| compound | case | theory | remark | result |
|---|---|---|---|---|
| a-SiO2 (4.1 OH/nm²) | C atom (bonded to 3 H and In; C-In 2.16 Å) of intact adsorbed InMe3, adsorbate coverage of 0.69 per nm² | r2SCAN ΔSCF on r2SCAN+rVV10 geometries | its lab check passed, but had no case like this; one small patch, and a learned potential made the glass; the surface is metastable, as it has a lower form | C 1s XPS binding energy referred to the vacuum level of the surface before adsorption and calibrated to a single measured peak 288.65 eV |
| clean Si(100)-p(2×2) with buckled dimers | C atom (bonded to 3 H and N; one of 8 alike) of intact adsorbed Zr(NMe2)4, adsorbate coverage of 0.85 per nm² | HSE06 ΔSCF on r2SCAN+rVV10 geometries | its lab check passed, but had no case like this | C 1s XPS binding energy referred to the vacuum level of the surface before adsorption and calibrated to a single measured peak 290.94 eV |
| bare Cu(111) | C atom (in C5CrO5; bonded to O and Cr, and to Cu of the surface; one of 4 alike) of reacted Cr(CO)6 (split into C5CrO5 (on Cu) and CO (on Cu)), coverage 1.14 per nm² | RPBE ΔSCF on r2SCAN+rVV10 geometries | its lab check passed, but had no case like this; other products may be lower | EB(C 1s) (EF = 0, calibrated to one experimental line) 285.86 eV |
| Ir(111), with a quarter layer of O in fcc hollows (2×2) | C atom (in CH3; bonded to 3 H, and to O of the surface) of reacted AlMe2Cl (split into CH3AlCl (on Ir and O) and CH3 (on O)), coverage 0.98 per nm² | PBEsol ΔSCF on r2SCAN+rVV10 geometries | its lab check passed, but had no case like this; other products may be lower | EB(C 1s) (EF = 0, calibrated to one experimental line) 285.38 eV |
| clean α-Al2O3(0001) | C atom (bonded to 3 H and C; C-C 1.47 Å) of intact adsorbed acetylacetone (enol), adsorbate coverage of 0.73 per nm² | PBEsol ΔSCF on r2SCAN+rVV10 geometries | at best metastable, as a reacted form is lower | C 1s XPS binding energy referred to the vacuum level of the surface before adsorption and calibrated to a single measured peak 291.02 eV |
| Ru(0001)-(2×2) with 0.25 ML of O in hcp sites | C atom (in C11H13Hf; bonded to H, 2 C and Hf; one of 10 alike) of reacted HfCp2Me2 (split into C11H13Hf (on O) and CH3 (on Ru)), adsorbate coverage of 0.99 per nm² | RPBE ΔSCF on r2SCAN+rVV10 geometries | its lab check passed, but had no case like this; other products may be lower | EB(C 1s) (EF = 0, calibrated to one experimental line) 284.69 eV |
| hydroxylated monoclinic HfO2(-111), with 2.3 terminal OH and 2.3 bridging OH per nm² | C atom (in C12H30HfN3; bonded to 2 H, N, C and Hf) of the adsorbed product of the step O-H* + Hf(NEt2)4 → O-Hf(NEt2)3* + HNEt2, coverage 0.76 per nm² | r2SCAN ΔSCF on r2SCAN+rVV10 geometries | its lab check passed, but had no case like this; the product may have lower forms | C 1s XPS binding energy referred to the vacuum level of the surface before adsorption and calibrated to a single measured peak 290.70 eV |
| bare Pt(111) | C atom (in C3H9Si; bonded to 3 H and Si; one of 3 alike) of the adsorbed product of the step SiMe3(NMe2) → SiMe3* + NMe2*, coverage 0.94 per nm² | RPBE ΔSCF on r2SCAN+rVV10 geometries | its lab check passed, but had no case like this; the program warned about the relaxation's electronic state; the product may have lower forms | EB(C 1s) (EF = 0, calibrated to one experimental line) 283.20 eV |
| bare CoSi2(111), ending in a Si-Co-Si trilayer | C atom (bonded to 3 H and Si; one of 2 alike) of intact adsorbed SiMe2(NMe2)2, coverage 0.91 per nm² | r2SCAN ΔSCF on r2SCAN+rVV10 geometries | its lab check passed, but had no case like this; the hole is probably overscreened in this small cell | EB(C 1s) (EF = 0, calibrated to one experimental line) 284.93 eV |
| bare RuAl(110) | C atom (bonded to 3 H and C; C-C 1.53 Å; one of 2 alike) of intact adsorbed GaEt3, coverage 1.00 per nm² | RPBE ΔSCF on r2SCAN+rVV10 geometries | its lab check passed, but had no case like this; partly dissociated, with a bond stretched by over 18%; at best metastable, as a reacted form is lower | EB(C 1s) (EF = 0, calibrated to one experimental line) 284.59 eV |
| clean Ge(100)-p(2×2) with buckled dimers | C atom (in C6H18HfN3; bonded to 3 H and N; one of 6 alike) of the adsorbed product of the step Hf(NMe2)4 → Hf(NMe2)3* + NMe2*, adsorbate coverage of 0.78 per nm² | PBEsol ΔSCF on r2SCAN+rVV10 geometries | its lab check passed, but had no case like this; the product may have lower forms | C 1s XPS binding energy referred to the vacuum level of the surface before adsorption and calibrated to a single measured peak 290.49 eV |
| bare Mo(110) slab | C atom (bonded to H, 2 C and Ru, and to Mo of the surface; C-C 1.52 to 1.53 Å, C-Ru 2.12 Å, C-surface Mo 2.29 Å; one of 2 alike) of intact adsorbed (benzene)(1,3-cyclohexadiene)ruthenium, adsorbate coverage of 0.89 per nm² | PBEsol ΔSCF on r2SCAN+rVV10 geometries | its lab check passed, but had no case like this; partly dissociated, with a bond stretched by over 18% | EB(C 1s) (EF = 0, calibrated to one experimental line) 284.42 eV |
| clean a-InGaZnO4 slab | C atom (bonded to 3 H and C; 2.1 Å above the adsorbate-free surface's top heavy atom) of intact adsorbed InEt3, adsorbate coverage of 0.86 per nm² | r2SCAN ΔSCF on r2SCAN+rVV10 geometries | its lab check passed, but had no case like this; one small patch, and a learned potential made the glass; at best metastable, as a reacted form is lower | C 1s XPS binding energy referred to the vacuum level of the surface before adsorption and calibrated to a single measured peak 290.04 eV |
| β-Si3N4(0001) with 6.0 NH2 and 6.0 NH per nm² | C atom (in C6H18HfN3; bonded to 3 H and N; one of 2 alike) of the adsorbed product of the step N-Hf(NEtMe)3* + NH3 → N-Hf(NH2)(NEtMe)2* + HNEtMe (earlier: Hf(NEtMe)4 binds at N-H and loses NEtMe as HNEtMe), coverage 0.67 per nm² | PBEsol ΔSCF on r2SCAN+rVV10 geometries | its lab check passed, but had no case like this; the product may have lower forms | C 1s XPS binding energy referred to the vacuum level of the surface before adsorption and calibrated to a single measured peak 289.20 eV |
| bare C54-TiSi2(001) | C atom (bonded to 2 O and C, and to Si of the surface) of intact adsorbed acetic acid, coverage 0.64 per nm² | RPBE ΔSCF on r2SCAN+rVV10 geometries | its lab check passed, but had no case like this; the thin slab distorts; the surface is metastable, as it has a lower form | EB(C 1s) (EF = 0, calibrated to one experimental line) 287.18 eV |
| clean TiN(100) surface | C atom (bonded to H and 2 N; C-N 1.32 to 1.34 Å) of intact adsorbed 1,2,4-triazole, adsorbate coverage of 0.86 per nm² | r2SCAN ΔSCF on r2SCAN+rVV10 geometries | its lab check passed, but had no case like this; a charge-transfer final state, so the main line may lie higher | EB(C 1s) (EF = 0, calibrated to one experimental line) 286.74 eV |
| bare wurtzite ZnO(10-10) | C atom (in C4H12HfN2; bonded to 3 H and N; C-N 1.46 Å) of the adsorbed product of the step Hf(NMe2)3* → Hf(NMe2)2* + NMe2* (earlier: Hf(NMe2)4 dissociates at its bond to NMe2), coverage 0.75 per nm² | HSE06 ΔSCF on r2SCAN+rVV10 geometries | its lab check passed, but had no case like this; the product may have lower forms | C 1s XPS binding energy referred to the vacuum level of the surface before adsorption and calibrated to a single measured peak 291.23 eV |